DFT results

1. ordered Sn0.5Si0.5O2 (#5): rigid-ion Morse (force field) volume 20 Å³/atom
2. ordered GeS0.5Se0.5 (#31): rev-vdW-DF2 lattice constant a 3.789 Å, lattice constant b 10.81 Å, lattice constant c 4.349 Å
3. SnGe3 (P-3m1), (10-10) surface, 10.8 Å film, hydrogen-capped: DFT (LDA) (remark: doubtful: it includes the strain energy of another functional's geometry) surface energy relative to the bulk and H2 molecules 0.163 J/m²
4. ordered Sb2Te2.5Se0.5 (#6): PET-OMAD-S+D3(BJ) (machine-learned potential) shear modulus (Hill average) 21.07 GPa, Young's modulus (Hill average) 55.09 GPa, Poisson's ratio (Hill average) 0.307
5. ZnSn2O5 (#63), (001)-oriented surface, slab thickness = 5.1 Å: DFT-PBEsol ionization potential 6.1 eV
6. InGaAl2Sb4 (Cm): DFT-PBEsol electron effective mass 0.04 m_e
7. wurtzite ZnSe (#186), (10-10)-oriented surface, slab thickness = 3.5 Å: HSE06+D3(BJ) ionization potential 6.4 eV [measured: ZnSe (phase not stated): ionisation energy 6.82 eV (photothreshold)]
8. ordered Al0.375Ga0.625Te0.25Se0.25S0.5 (#1): DFT-PBEsol calculated band gap 1.3 eV